Computed values

1. tungsten telluride (WTe$_2$) (R3m): r²SCAN+rVV10 D$_{calc}$ 9.381 g/cm^3, mean NN distance 2.723 angstrom, lattice parameter a 3.543 angstrom, lattice constant c 21.45 angstrom, mean distance d$_{avg}$ of the 3 nearest atoms from the Te site 2.723 angstrom; vs lab value: WTe2 (orthorhombic, Pmn21): density 9.43 g/cm³ (298 K)
2. CsK$_2$Rb$_2$F$_5$ (C2/m), ε_[001] = -3%, uniaxial: r²SCAN+D3(BJ)-ATM V/N 21.4 Å³/atom
3. NbAu (Pmma): r²SCAN+SOC V/N 17.2 Å³/atom
4. SrGaAlS4 (P4/nbm): PET-OMat-S (machine-learned potential) bulk modulus 34 GPa
5. Mg$_6$Rh$_2$Pd (P$\bar{3}$m1): rMS-RPBEl E$_{form}$ -0.40 eV per atom
6. MgBe5S2Te4 (P3m1), +3% uniaxial strain along [0001]: PBEsol+D3(BJ) theoretical lowest direct bandgap 0.606 eV
7. Mn$_3$FeB$_4$ (Pm): DFT-HSE06 D(E) averaged from about 0.4 eV below to about 0.4 eV above E$_F$ 0.250 states/eV per atom, spin polarisation in the vicinity of the Fermi level -14.44 %, largest on-site spin moment 3.268 Bohr magnetons
8. La$_6$Zn$_4$AlSn (I4/mmm): DFT-r2SCAN E$_{form}$ -0.42 eV per atom
9. Mo$_3$S$_4$SeTe (Cm), 2 GPa: rVV10 (remark: without LO-TO splitting) ω$_{max}$(Γ) 418 cm^-1
10. V4I3Br5 (Cm): r²SCAN+D3(BJ) (remark: not the ground state; doubtful) direction-averaged hole mass m$_h$ (harmonic mean) 3.931 mₑ
11. ScNbO4 (I41/a): HSE06+BSE binding energy of the lowest zero-momentum exciton 0.676 eV, lowest bright exciton energy 4.630 eV, BSE refractive index at 589 nm 2.372
12. BaMgGaSn$_2$ (I$\bar{4}$m2): DFT-HSE06 V/N 28.7 Å³/atom
13. sodium gallate (NaGaO$_2$) (I$\bar{4}$2d), (100) biaxial strain, ε = -3%: DFT-r2SCAN min. optical phonon freq. at Γ (imag. as negative) 154.3 cm^-1, mean clamped-ion dielectric constant 2.967, polarization-averaged long-wavelength refractive index 1.722
14. α-molybdenum monoboride, (100) biaxial strain, ε = +1.6%: r²SCAN+rVV10+SOC theoretical bandgap energy 0.00 eV; vs lab value: unstrained MoB (α, I41/amd): band gap 0 eV (metallic, no gap)
15. CdHgZn2Te4 (P-4m2): DFT (LDA) (remark: doubtful: it includes the strain energy of another functional's geometry) E$_{form}$ -0.27 eV per atom
16. ScPtCuIn (F$\bar{4}$3m): MACE-MPA-0 (machine-learned potential) min. optical phonon freq. at Γ (imag. as negative) 75.17 cm^-1